Computed values

Task: estimate the ωB97M-V//ωB97X-D3(BJ) result for the gas-phase silylation reaction Zn(CH$_3$)$_2$ + Si$_2$H$_6$ → Zn(SiH$_3$)(CH$_3$) + SiH$_3$CH$_3$ (remark: not checked against measurements).
Answer: ΔH$_r$(T = 298 K) -37.4 kJ mol⁻¹, free enthalpy of reaction Δ$_r$G at 100 °C and 1 bar -37.2 kJ mol⁻¹, free enthalpy of reaction Δ$_r$G at 200 °C and 1 bar -36.9 kJ mol⁻¹, free enthalpy of reaction Δ$_r$G at 300 °C and 1 bar -36.5 kJ mol⁻¹ and free enthalpy of reaction Δ$_r$G at 400 °C and 1 bar -36.1 kJ mol⁻¹

Q: What does PBE0-D3(BJ) give for the gas-phase reaction SiMe4 + NH3 → SiMe3(NH2) + CH4?
A: The 298 K reaction enthalpy is -52.1 kJ mol⁻¹ and the ΔS$_{rxn}$ at 298 K and 1 bar is 13 J/(mol K).